Crystal, Symmetry, System, Theory, Remark, Isotropic component of the ¹⁷⁷Hf hyperfine tensor [MHz], ¹⁷⁷Hf dipolar HFC A_dip (A∥ = A_iso + 2A_dip) [MHz]
o-hafnium(IV) oxide, Pca21, "strontium-strontium pair (Sr_Hf–Sr_Hf), charge -1, spin 1/2, about C1 symmetry, nucleus: Hf with 7 O at 2.01 to 2.29 Å, 2.09 Å from the atom with the most spin", DD-PBE0 on HSE06 geometries, the electron may be partly the host's own; the isotropic part lacks core polarization, -23.3, -0.87